We ran r²SCAN-D4//ωB97X-D3(BJ) on the gas-phase dissociative ionization e⁻ + Si(NEt2)2 → Si(NEt2)⁺ + NEt2 + 2 e⁻ (remark: not checked against measurements) and found that its thermochemical threshold energy at 0 K is 9.36 eV.
When an O atom (bonded to 1 In, 1 Ga and 1 Zn; 3.12 Å from the defect) at an O vacancy holding one H (charge -1; as H on metal; the missing O was bonded to 1 In and 2 Zn; nearest metals In at 1.7 Å, Zn at 1.8 Å, Zn at 1.9 Å, Zn at 2.5 Å and Zn at 3.2 Å) in amorphous InGaZnO4 of low density (5.24 g/cm³) is calculated with LAK on r²SCAN geometries (remark: such values missed their lab check; a learned potential made the glass; metals trap two of the electrons, and in HSE06 such forms are almost never as stable as charge +1), the quadrupole coupling C_Q of ¹⁷O is 4.37 MHz.
We ran rev-vdW-DF2 on the band of the symmetric C-H stretch of CH3 bonded to Si (2 modes per cell) at the reacting site after the step O-H* + SiMe3Cl → O-SiMe2Cl* + CH4 on a-SiO2 surface at a coverage of 4.1 OH/nm² (computational cell 1.5 nm² in area) (remark: one small patch, and a learned potential made the glass; the product may have lower forms) and found that its mean length of the stretching bonds is 1.102 Å.
We ran LAK on δ-zirconium dihydride (r2SCAN-relaxed structure) (remark: the lattice has imaginary phonons at 295 K in one or more functionals) and found that its ballistic conductance per area (across the (001) plane) is 0.533 ×10¹⁵ S/m², its ballistic conductance per area (across the (110) plane) is 0.550 ×10¹⁵ S/m² and its ballistic conductance per area (across the (111) plane) is 0.560 ×10¹⁵ S/m².
When Ga on Al's site in α-Al2O3 (R-3c) (charge +1, spin 1/2, about C1 symmetry, nucleus: Ga with 5 O at 1.83 to 2.04 Å, part of the defect, 2.4 Å from the atom with the most spin) is calculated with PBEsol on HSE06 geometries, the quadrupole coupling eQVzz/h of ⁶⁹Ga is 22.0 MHz and the net spin on the atom (in its Voronoi cell) is 0.003 electrons.
We ran dielectric-dependent range-separated hybrid r²SCAN on free-standing 2H-MoS2 monolayer containing Zr_Mo beside V_S and found that its most stable charge with Fermi level in mid gap is -1 e, its highest stable charge is 1 e and its lowest stable charge is -2 e.
We ran ωB97M-V/C-PCM//B3LYP-D4 on water attack on cluster-modeled SiGe (SiF3-GeH3) with Si-Ge bond rupture in aqueous solution (extra explicit H2O: 3, medium: pure water, mechanism: associative) (remark: this method missed its lab check; ωB97M-V's barriers for Ge and SiGe are far above those from measured etch rates) and found that its Gibbs energy barrier at 25 °C (largest rise from the reactants or any minimum reached first) is 86.2 kJ/mol and its log10 of the Eyring rate per bond in s⁻¹ (25 °C, in pure water) is -2.3.
When CH3O adsorbed on Ni/Si-terminated NiSi(111) is calculated with rev-vdW-DF2, the net Bader charge on the adsorbate is -0.81 e, the work function change on adsorption (one adsorbate per 1.16 nm²) is -0.25 eV and the highest harmonic wavenumber of the adsorbate is 3019 cm-1.
When Hf2PbC (P63/mmc) ((10-10) top surface, current along [-12-10], single crystal with fully diffuse surfaces) is calculated with r²SCAN + a Boltzmann size-effect model (remark: not checked against measurements; its bulk resistivity comes from a calculation that missed its lab check), the square-wire resistivity at 295 K (5 nm wide) is 27.0 μΩ cm, the square-wire resistivity at 295 K (10 nm wide) is 19.6 μΩ cm and the square-wire resistivity at 295 K (20 nm wide) is 15.8 μΩ cm.
When an O atom (bonded to 4 Zn; 3.17 Å from the defect) at an O vacancy holding two H (charge +2; as one H on metal and a hydroxyl; the missing O was bonded to 4 Zn; nearest metals Zn at 2.0 Å, Zn at 2.3 Å, Zn at 2.3 Å, Zn at 2.3 Å and Zn at 3.5 Å) in amorphous In-Ga-Zn oxide (In:Ga:Zn = 1:1:4) is calculated with HSE06 on r²SCAN geometries (remark: such values missed their lab check; a learned potential made the glass), the quadrupole coupling C_Q of ¹⁷O is -3.16 MHz.
When Heusler AlZrPd2 (Fm-3m, No. 225) (r2SCAN-relaxed structure) is calculated with HSE06 hybrid DFT (remark: the lattice has imaginary phonons at 295 K in one or more functionals), the ballistic conductance per area (across the (001) plane) is 0.591 ×10¹⁵ S/m², the ballistic conductance per area (across the (110) plane) is 0.654 ×10¹⁵ S/m² and the ballistic conductance per area (across the (111) plane) is 0.699 ×10¹⁵ S/m².
We ran DFT (PBEsol) on vacancy-compensated Y-doped ZrO2 (monoclinic, P21/c) with 6.25% Y on cation sites and 1.56% vacancies on O sites (film constrained in plane to the (001) net of the polar phase, biaxially strained by +2%, own lowest-energy orientation, alloy modeled by one Zr30Y2O63 SQS) (remark: not checked against measurements) and found that its calculated band gap (counting any defect levels) is 3.59 eV.
We ran r²SCAN + dilute-defect thermodynamics with r²SCAN vibrations on a Si-on-Ni antisite defect in cubic nickel disilicide (Fm-3m, No. 225) (remark: not checked against measurements; which defect holds an off-stoichiometry is unsure) and found that its log10 of the equilibrium concentration per lattice site at 400 °C (stoichiometric crystal) is -7.1, its log10 of the equilibrium concentration per lattice site at 400 °C (0.2 at.% excess Ni) is -11.8 and its log10 of the equilibrium concentration per lattice site at 400 °C (0.2 at.% excess Si) is -3.7.
We ran optB88-vdW//rev-vdW-DF2 on the reaction Ti(N(CH3)2)3Cp(g) + 3 SiH3Cl(g) → TiSi2(s) + SiHCl3(g) + 3 CH3NCH2(g) + 5/2 C2H4(g) + 3 H2(g) (remark: this method missed its lab check, putting depositions too far uphill) and found that its electronic reaction energy is 4.06 eV, its reaction free energy with each gas at 1 bar (200 °C) is 0.02 eV, its reaction free energy with each gas at 1 bar (300 °C) is -0.75 eV and its reaction free energy with each gas at 1 bar (400 °C) is -1.52 eV.
We ran LAK ΔSCF on r²SCAN geometries on an In atom (neighbours O at 2.04, 2.05, 2.10, 2.21 and 2.30 Å; nearest metal In at 3.06 Å; 2.0 Å from the defect) at an O vacancy (charge +2; the missing O was bonded to 4 In; nearest metals In at 2.0 Å, In at 2.3 Å, In at 2.4 Å, In at 2.4 Å and Ga at 3.3 Å) in amorphous In-Ga-Zn oxide (In:Ga:Zn = 3:1:2) (remark: not checked against measurements; a learned potential made the glass; includes a lasting rearrangement of the glass; without the cell's charged background, about 0.2 eV higher per unit of positive charge) and found that its core-level In 3d binding-energy shift (relative to its element's mean in the defect-free film) is 0.37 eV.
When Sn-site Mo in rutile tin dioxide (P42/mnm, No. 136) is calculated with r2SCAN meta-GGA, the Bader charge of the Mo atom (defect charge +2) is 2.94 e and the Bader charge of the Mo atom (defect charge +1) is 2.68 e.
We ran r2SCAN meta-GGA on an O atom (bonded to 1 In and 3 Zn; to 1 In and 2 Zn without the defect; 3.37 Å from the defect) at interstitial H (charge +1; as a hydroxyl; nearest metals Zn at 2.4 Å, Zn at 2.6 Å, Zn at 2.6 Å, In at 2.7 Å and Zn at 2.8 Å) in amorphous InZnO_x (In/Zn = 1/2) (remark: such values missed their lab check; a learned potential made the glass) and found that its quadrupole coupling C_Q of ¹⁷O is -2.26 MHz and its field-gradient asymmetry η is 0.75.
When the reaction CH3NC* → CH2NC* + H* on Ru(0001) is calculated with r²SCAN+rVV10//rev-vdW-DF2 (remark: the same calculation in rev-vdW-DF2 missed its lab check), the activation barrier from the adsorbed reactant is 0.73 eV.
When the gas-phase abstraction Ta((CH3)3CN)(N(CH3)2)3 + H → Ta(CH3C(CH2)(CH3)N)(N(CH3)2)3 + H2 is calculated with ωB97X-D3(BJ), the C-H distance (reacting bond in the first reactant) is 1.10 Å, the C-H Mayer bond order (reacting bond in the first reactant) is 0.96, the Hirshfeld charge on the Ta in the first reactant is 0.67 e and the Hirshfeld charge on the C at the reaction site in the first reactant is -0.12 e.
When a surface Ru atom (bonded to 6 Al and 4 Ru, and to S of the adsorbate; 0.2 Å above the adsorbate-free surface's top heavy atom; one of 2 alike) beside reacted SF4 (split into FS (on Ru), F (on Al) and 2 × F (on Al and Ru)) on clean RuAl(110) slab (coverage 1.00 × 10¹⁴ cm⁻²) is calculated with r²SCAN ΔSCF on r²SCAN+rVV10 geometries (remark: its lab check passed, but had no case like this; its calibration, in a metal, may not carry over; other products may be lower), the core-level Ru 3d5/2 binding energy (from the Fermi level, calibrated to one measured line) is 279.08 eV.
We ran LC-ωPBE-D3(BJ)/SMD//B3LYP-D4 on Si–Si scission by F⁻(aq) at Si(OH)2-Si in a Si(100) cluster model (edge site, H-terminated Si10 cage) (microsolvated by 3 extra waters, 1 mol/L etchant, associative route) (remark: this method missed its lab check) and found that its Gibbs energy barrier at 25 °C (largest rise from the reactants or any minimum reached first) is 53.5 kJ/mol and its log10 of the Eyring rate per bond in s⁻¹ (25 °C, 1 mol/L of etchant) is 3.4.
When the gas-phase reaction AlH2I → AlH2 + I is calculated with PBE0-D3(BJ) (remark: not checked against measurements), the bond dissociation enthalpy at 298 K is 344.0 kJ/mol and the reaction entropy at 298 K and 1 bar is 121 J/(mol K).
When Hf_Al antisite paired with an Al interstitial in orthorhombic AlHf (Cmcm, No. 63) (most stable of the geometries considered) is calculated with PBEsol + dilute-defect thermodynamics (remark: not checked against measurements), the effective (Arrhenius) formation energy at 300 °C (stoichiometric crystal) is 3.78 eV, the effective (Arrhenius) formation energy at 300 °C (0.2 at.% excess Al) is 4.37 eV and the effective (Arrhenius) formation energy at 300 °C (0.2 at.% excess Hf) is 3.19 eV.
When an O atom (bonded to 1 In, 2 Ga and 1 Zn at 1.90 to 2.33 Å) in a-InGaZnO (In:Ga:Zn = 4:1:1) (melt-quench model no. 2, without defects) is calculated with r2SCAN meta-GGA (remark: such values missed their lab check; a learned potential made the glass), the quadrupole coupling C_Q of ¹⁷O is 3.62 MHz and the field-gradient asymmetry η is 0.56.
We ran PBE0-D3(BJ) on r²SCAN+rVV10 geometries on one CO2 molecule in borophosphosilicate glass with three B and two P to 14 Si (modelled as Si28B6P4O75) (at one cell's lowest site, centred 2.88 Å from the nearest atom of the undisturbed glass, closest contact O to B 2.71 Å) (remark: not checked against measurements; the glass is a bond-switching model) and found that its solution energy (from the free gas, negative if bound) is -0.27 eV.
We ran r²SCAN+rVV10 on a SrRuO3/t-BaTiO3 (P4mm)/SrRuO3 (001) junction with SrO-terminated electrodes at zero bias (short circuit) (17 cation planes thick, ending in TiO2, cubic perovskite SrRuO3 strained to fit the film, abrupt single-domain model, at the interface that the polarization points toward) (remark: not checked against measurements) and found that its distance from the film's outermost cations to the electrode's first plane is 1.88 Å, its buckling of the electrode's first plane is 0.08 Å, its Bader charge of the nearer half of the electrode is 0.93 e/nm², its mean Bader charge of the film's outermost O is -1.31 e and its greatest height of the film's O beyond its outermost cations is -0.05 Å.
We ran DFT-LDA on polar o-HfO2 co-doped on the cation sublattice with Lu (3.12%) and Nb (3.12%) (zero stress, single Hf30LuNbO64 SQS, lowest-energy unconstrained switching path found, 32 f.u. reversed) (remark: not checked against measurements) and found that its switching barrier is 58.0 meV per formula unit.
When Br loss from PCl2Br⁺ to give PCl2⁺ in the gas phase is calculated with ωB97M-V//ωB97X-D3(BJ) (remark: not checked against measurements), the dissociation energy at 0 K is 1.44 eV.
When an isolated system of one neutral beryllium atom and one neutral sodium atom (lowest electronic state located, positive if the negative end points away from Na) is calculated with scalar-relativistic r²SCAN, the dipole moment (0.05 Å apart) is 0.27 D, the dipole moment (0.07 Å apart) is -0.89 D, the dipole moment (0.1 Å apart) is -1.57 D, the dipole moment (0.125 Å apart) is -0.02 D, the dipole moment (0.15 Å apart) is -0.35 D and the dipole moment (0.2 Å apart) is -0.72 D.
When an O atom (bonded to 1 In, 1 Ga and 1 Zn; 2.90 Å from the defect) at an O vacancy (charge 0; the missing O was bonded to 2 In and 2 Ga; nearest metals In at 2.1 Å, In at 2.1 Å, Ga at 2.1 Å, Ga at 2.4 Å and In at 3.5 Å) in amorphous In-Ga-Zn oxide (In:Ga:Zn = 3:2:1) is calculated with r2SCAN meta-GGA (remark: such values missed their lab check; a learned potential made the glass), the quadrupole coupling C_Q of ¹⁷O is 4.54 MHz and the field-gradient asymmetry η is 0.69.
We ran r²SCAN-D4//ωB97X-D3(BJ) on the ligand redistribution TiI4(g) + SiH(CH3)3(g) → TiHI3(g) + SiI(CH3)3(g) (remark: not checked against measurements) and found that its activation enthalpy at 298 K (from separated reactants, singlet path) is 93.4 kJ/mol.
We ran DFT (PBEsol) on m-HfO2 (space group P21/c) with substitutional Gd at 6.25% and Sc at 6.25% of cation sites plus charge-compensating vacancies at 3.12% of O sites (cell and ions relaxed to zero stress, single Hf28Gd2Sc2O62 SQS cell) (remark: not checked against measurements) and found that its energy relative to the polar Pca21 phase is -45.9 meV per formula unit.